First-principles data

* Ba2OTe [P4/nmm], (001) surface: r2SCAN+rVV10 ionization potential 4.08 eV
* BaIn₂Ge₂As₂ [R3m]: r2SCAN+rVV10 computed band gap 0.00 eV